Calculated properties

With r2SCAN+rVV10, we obtain for the band of the torsion of OH bonded to Si (mixed with the motion of the slab's own bonds; rock of CH3 bonded to Si; the lower in wavenumber of 2 such; one mode per cell) at the reacting site after the step O-H* + SiMe2(NMe2)2 → O-SiMe(NMe2)2* + CH4 on OH-terminated amorphous SiO2 (4.1 OH nm⁻²) (cell area 1.5 nm²) (remark: one small patch, and a learned potential made the glass; the product may have lower forms; less sure, as it couples to atoms that were held) an assigned motion's contribution to the vibrational band of 32 %. With r2SCAN+rVV10, we obtain for the band of the umbrella of CH3 bonded to N (mixed with the antisymmetric deformation of CH3 bonded to N; 3 modes per cell) at the reacting site after the step Si-H* + Hf(NEtMe)4 → Si-Hf(NEtMe)3* + HNEtMe on H/Si(111) at 1 ML coverage (one H atop each surface Si) (cell area 1.2 nm²) (remark: the product may have lower forms) an assigned motion's contribution to the vibrational band of 73 %. With r2SCAN+rVV10, we obtain for the band of the wag of CH2 bonded to C and Si (mixed with the rock of CH3 bonded to C; one mode per cell) at the reacting site after the step N-H* + Si(nPr)Cl3 → N-Si(nPr)Cl2* + HCl on (0001) surface of β-Si3N4 bearing 6.0 NH2 and 6.0 NH per square nanometer (cell area 1.5 nm²) (remark: the product may have lower forms) an assigned motion's contribution to the vibrational band of 65 %. Calculations on the band of the umbrella of CH3 bonded to C (2 modes per cell) at the reacting site after the step O-H* + Hf(MeCp)2Me(OMe) → O-Hf(MeCp)2(OMe)* + CH4 on (0001)-oriented α-Al2O3 with a hydroxylated surface (15.3 bridging OH sites/nm²) (cell area 1.4 nm²) with r2SCAN+rVV10 (remark: the product may have lower forms) yield an assigned motion's contribution to the vibrational band of 73 %. With r2SCAN+rVV10, we obtain for the band of the skeletal bend at NH bonded to C and two Cu (mixed with the bend of NH bonded to C and two Cu; one mode per cell) at the reacting site after the step aniline → NHPh* + H* (aniline dissociates at a bond to H) on clean Cu(111) (cell area 0.9 nm²) (remark: the product may have lower forms) an assigned motion's contribution to the vibrational band of 32 %. Calculations on the band of the twist of NH2 bonded to N and Ru (mixed with the rock of NH2 bonded to N and Ru; one mode per cell) at the reacting site after the step N2H4 → NHNH2* + H* (N2H4 dissociates at a bond to H) on clean Ru(0001) (cell area 1.0 nm²) with r2SCAN+rVV10 (remark: the product may have lower forms) yield an assigned motion's contribution to the vibrational band of 69 %. Calculations on the band of the antisymmetric deformation of CH3 bonded to N (mixed with the umbrella of CH3 bonded to N; the lower in wavenumber of 2 such; 2 modes per cell) at the reacting site after the step SiMe3(NMe2) → SiMe3* + NMe2* on bare AlN(10-10) (0.9 nm² cell) with r2SCAN+rVV10 (remark: the product may have lower forms) yield an assigned motion's contribution to the vibrational band of 58 %. Calculations on the band of the torsion of OH bonded to Hf (mixed with the motion of the slab's own bonds; one mode per cell) at the reacting site before the step O-H* + MoO2Cl2 → O-MoO2Cl* + HCl on hydroxylated (-111)-oriented monoclinic HfO2 surface with 2.3 × 10¹⁴ terminal and 2.3 × 10¹⁴ bridging OH per cm² (cell area 1.3 nm²) with r2SCAN+rVV10 (remark: less sure, as it couples to atoms that were held) yield an assigned motion's contribution to the vibrational band of 63 %.